Simulation summary

| crystal | case | method | remark | result |
|---|---|---|---|---|
| initially clean amorphous InGaZnO4 with 3.4 O atoms per nm² each replaced by 2 F | reaction O(surface) + F2(g) → 2 F(surface) + 1/2 O2(g), 1.16 nm² cell | rev-vdW-DF2//r²SCAN+rVV10 | not checked against measurements; a rebuilt layer, which a real surface needn't reach; one patch of a glass that a learned potential made | coverage-averaged reaction energy, 0 → this coverage -4.71 eV |
| hydroxylated α-cristobalite SiO2(101) with 4.9 single silanols per nm² | reaction O-H* + Hf(MeCp)2Me(OMe) → O-Hf(MeCp)2(OMe)* + CH4 (first ligand exchange), 1.63 nm² cell | transition-state theory on ωB97M-V//r²SCAN+rVV10 | r2SCAN+rVV10 missed its lab check on barriers; a higher saddle may lie on the way | log10 of the surface reaction rate constant in s⁻¹, starting from the adsorbed state, at 100 °C -1.3; log10 of the surface reaction rate constant in s⁻¹, starting from the adsorbed state, at 200 °C 1.6; log10 of the surface reaction rate constant in s⁻¹, starting from the adsorbed state, at 300 °C 3.6; log10 of the surface reaction rate constant in s⁻¹, starting from the adsorbed state, at 400 °C 4.9 |
| SiMe4 adsorbed on hydroxylated monoclinic HfO2(-111), with 2.3 terminal OH and 2.3 bridging OH per nm² | coverage 0.76 per nm², intact | r²SCAN+rVV10 | not checked against measurements | Ead (negative values indicate attraction to the surface) -0.67 eV |
| Ru(C2H5)(CO) adsorbed on Ru(10-15) | - | rev-vdW-DF2 | - | C–O bond distance in the adsorbate 1.19 Å |